HSE06 run on monoclinic HfO2 [P21/c], interstitial F, net spin 2 μB at charge +1 and 1 μB at charge 0, in a metastable form at charge 0 (remark: the same atoms are lower as another defect; the host also self-traps holes; from an extrapolated curve; such barriers missed their lab check, and real ones can be far lower) finished: classical hole capture barrier at charge 0 from the configuration coordinate diagram = 0.11 eV, Eb (Marcus), hole capture, q = 0 = 0.12 eV
r²SCAN ΔSCF run on amorphous indium gallium zinc oxide with an atomic ratio of In:Ga:Zn = 2:1:1, Ga atom (with a share of the trapped electrons; neighbours O at 1.88, 1.92 and 1.99 Å; nearest metal Zn at 2.55 Å; 1.58 Å from the defect) at an O vacancy holding one H (charge -1; as H on metal; the missing O was bonded to 1 Ga and 2 Zn; nearest metals Zn at 1.6 Å, Ga at 1.6 Å, Zn at 2.2 Å, Zn at 2.6 Å and In at 3.3 Å) (remark: not checked against measurements; a learned potential made the glass; the structure isn't a minimum in HSE06; it may ionize in a larger cell; metals trap two of the electrons, and in HSE06 such forms are almost never as stable as charge +1; without the cell's charged background, about 0.2 eV higher per unit of positive charge) finished: XPS chemical shift ΔEb of the Ga 2p level relative to its mean in the defect-free film = -0.71 eV
PW6B95-D3(BJ)//ωB97X-D3(BJ) run on gas-phase oxidative addition Ru(dmbd)(CO)2 + CH3OH → RuH(CH3O)(dmbd)(CO)2, dmbd: 2,3-dimethylbutadiene (remark: the same calculation in ωB97M-V missed its lab check on activation energies; part of the path wasn't followed, so the barrier may be higher) finished: activation enthalpy at 298 K relative to the separated reactants on the singlet surface = 89.1 kJ mol⁻¹
optB88-vdW//r²SCAN+rVV10 run on bare Ru(0001), reaction [C5H7O2]* + Ru(chd)(CO)3 → [C5H7O2]Ru(chd)(CO)2* + CO (Ru(chd)(CO)3 = tricarbonyl(1,3-cyclohexadiene)ruthenium) at a full inhibitor layer of acetylacetone (enol) (bound by Hacac → C5H7O2* + ½ H2; 2.5 per nm²), less one molecule per cell,, 1.57 nm² cell (remark: not checked against measurements) finished: reaction energy from the separated reactants to the adsorbed products = -1.17 eV, overall energy change of reaction from isolated reactants to isolated products = 0.55 eV